Relaxed structures from a DFT study of the reaction SiH2I2* → SiH2I* + I* on Si-terminated tetragonal WSi2(112) precovered with 9.6 CO per nm²

They can include metastable forms and reference structures, such as a clean host or a free molecule. Learned potentials proposed many of the starting structures, and made any amorphous part.

A slab (C12O12Si60W24), relaxed in rev-vdW-DF2 with the first 48 atoms held:
108
Lattice="12.8777 0 0 -3.2607 9.6582 0 0 0 27.5" pbc="T T F"
Si 3.079 3.092 6
Si 9.518 3.092 6
Si -0.154 6.311 6
Si 6.285 6.311 6
Si 3.051 9.531 6
Si 9.49 9.531 6
Si 5.51 2.3 6.67
Si 11.949 2.3 6.67
Si 2.276 5.519 6.67
Si 8.715 5.519 6.67
Si -0.957 8.739 6.67
Si 5.482 8.739 6.67
W 1.479 1.485 7.322
W 7.918 1.485 7.322
W 4.685 4.705 7.322
W 11.124 4.705 7.322
W 1.451 7.924 7.322
W 7.89 7.924 7.322
Si 3.887 0.671 7.973
Si 10.326 0.671 7.973
Si 0.654 3.89 7.973
Si 7.093 3.89 7.973
Si 3.86 7.109 7.973
Si 10.299 7.109 7.973
Si 3.085 3.098 8.643
Si 9.524 3.098 8.643
Si -0.148 6.317 8.643
Si 6.29 6.317 8.643
Si 3.057 9.537 8.643
Si 9.496 9.537 8.643
W 5.493 2.283 9.294
W 11.932 2.283 9.294
W 2.26 5.503 9.294
W 8.699 5.503 9.294
W -0.973 8.722 9.294
W 5.465 8.722 9.294
Si 1.462 1.468 9.946
Si 7.901 1.468 9.946
Si 4.668 4.688 9.946
Si 11.107 4.688 9.946
Si 1.435 7.907 9.946
Si 7.874 7.907 9.946
Si 3.893 0.676 10.616
Si 10.332 0.676 10.616
Si 0.66 3.896 10.616
Si 7.099 3.896 10.616
Si 3.866 7.115 10.616
Si 10.304 7.115 10.616
W 3.105 3.087 11.326
W 9.487 3.071 11.337
W -0.176 6.332 11.289
W 6.265 6.294 11.311
W 3.043 9.507 11.325
W 9.481 9.537 11.307
Si 5.488 2.273 11.933
Si 2.255 5.499 11.896
Si 5.442 8.729 11.854
Si 11.952 2.274 12.014
Si 8.738 5.463 12.024
Si -0.968 8.778 11.971
Si 4.671 4.698 12.458
Si 7.913 7.869 12.528
Si 11.126 4.727 12.63
Si 7.922 1.48 12.689
Si 1.361 7.906 12.692
Si 1.422 1.465 12.876
W 0.638 3.992 13.093
W 10.334 7.213 13.243
W 10.262 0.61 13.253
W 7.087 3.885 13.313
W 4.007 0.692 13.383
W 3.882 7.103 13.444
Si 9.268 9.42 13.84
Si 3.089 9.477 13.845
Si 9.815 3.035 13.921
Si 6.544 6.255 13.883
Si 3.096 3.03 13.997
Si -0.44 6.118 14.191
Si 1.855 5.804 14.382
Si 5.864 8.419 14.446
Si 5.688 2.321 14.731
Si 4.71 4.863 14.831
Si -1.006 8.692 14.76
C 0.654 0.912 14.866
Si 0.176 2.684 15.143
C 9.578 6.791 15.068
C 10.519 0.821 15.219
C 1.755 3.643 15.181
C 7.898 3.909 15.17
C 4.087 0.361 15.377
C 6.882 0.98 15.401
C 3.369 7.463 15.359
C 11.258 3.476 15.608
O 1.482 0.21 15.738
O 2.058 4.894 15.814
C -0.321 7.203 15.891
O 9.148 6.667 16.137
C 5 3.385 16.229
O 7.638 0.763 16.306
O 8.118 3.951 16.318
C 5.973 8.123 16.299
O 10.683 0.89 16.377
O 11.026 4.276 16.445
O 4.275 0.26 16.527
O 3.065 7.619 16.477
O -0.052 7.086 17.044
O 4.71 3.287 17.367
O 5.987 7.839 17.406
